monoclinic gallium(III) oxide, Te_{O}, q = 0, 3-fold coordinated O site, host O–Ga bond lengths 1.84–1.94 Å; r2SCAN (remark: such values missed their lab check, which had only other elements); Ga 2p E_B(defective) − E_B(pristine) in the initial-state picture for an atom 2.4 Å from the defect centre 0.57 eV; initial-state Ga 2p core-level binding-energy shift relative to the perfect crystal, averaged over 2 atoms 2.5 Å from the defect center 0.26 eV; initial-state Ga 2p core-level binding-energy shift relative to the perfect crystal, averaged over 2 atoms 2.9 Å from the defect center 0.04 eV; Ga 2p E_B(defective) − E_B(pristine) in the initial-state picture for an atom 3.2 Å from the defect centre 0.17 eV
wurtzite GaN (P63mc), interstitial F, charge +1; r2SCAN (remark: such values missed their lab check, which had only other elements); Ga 2p E_B(defective) − E_B(pristine) in the initial-state picture for an atom 1.9 Å from the defect centre 0.89 eV; Ga 2p E_B(defective) − E_B(pristine) in the initial-state picture for an atom 2.4 Å from the defect centre 0.60 eV; Ga 2p E_B(defective) − E_B(pristine) in the initial-state picture for an atom 2.5 Å from the defect centre 0.59 eV; initial-state ΔE_B(Ga 2p), defective minus perfect crystal, for a single atom 2.9 Å from the defect centre (lower signed value of 2 site types there) 0.35 eV; initial-state ΔE_B(Ga 2p) w.r.t. perfect crystal (one atom at r = 2.9 Å from defect center, higher-valued of 2 site types at this r) 0.60 eV; Ga 2p E_B(defective) − E_B(pristine) in the initial-state picture for an atom 3.0 Å from the defect centre 0.35 eV